With B3LYP-D4/C-PCM with 12 explicit outer waters, we obtain for Cd(C3H3N2)(H2O)5⁺ (aq) (octahedral, singlet, ligand bound by 1 ring N; ligand, in any protonation state: pyrazole) a mean bond length from Cd to the ligand's ring N of 2.231 Å, a mean bond length from Cd to water of 2.397 Å, a number of hydrogen bonds donated to the outer waters of 9 and a number of hydrogen bonds accepted from the outer waters of 4. Calculations on a surface Al atom (bonded to 3 N, and to S of the adsorbate; level with the adsorbate-free surface's top heavy atom; Al-N 1.85 to 1.91 Å, Al-adsorbate S 2.39 Å) beside reacted EtSH (split into C2H5S (on Al) and H (on N)) on clean AlN(10-10) slab (surface coverage 1.08 nm⁻²) with r2SCAN ΔSCF on r2SCAN+rVV10 geometries (remark: its lab check passed, but had no case like this; its calibration, in a metal, may not carry over; other products may be lower) yield a core-level Al 2p3/2 binding energy (from the vacuum level of the adsorbate-free surface, calibrated to one measured line) of 78.44 eV. Calculations on insizwaite (PtBi2) (r2SCAN-relaxed structure) with LAK + Boltzmann transport with a constant relaxation time (remark: the same calculation in r2SCAN missed its lab check on Hall coefficients for a constant mean free path; without dispersion, so weakly bound layers or chains may lie too far apart; the mean Hall coefficient's sign depends on the scattering that is assumed) yield an ordinary weak-field Hall coefficient at 295 K (negative if electron-like) of -5.40 ×10⁻¹⁰ m³/C. Calculations on oxygen vacancy (V_O) in amorphous InGaZnO4 quenched at 270 K/ps (model 1 (168 atoms/cell)) with DD-PBE0 + transition-state theory with r2SCAN prefactors (remark: a learned potential made the glass; not checked against measurements; the highest saddle's energy is only estimated; corrected for the glass's own relaxation) yield a log10 of the defect's diffusivity in cm²/s (charge +2, at 100 °C) of -23.1, a log10 of the defect's diffusivity in cm²/s (charge +2, at 200 °C) of -18.2, a log10 of the defect's diffusivity in cm²/s (charge +2, at 300 °C) of -15.0 and a log10 of the defect's diffusivity in cm²/s (charge +2, at 400 °C) of -12.8.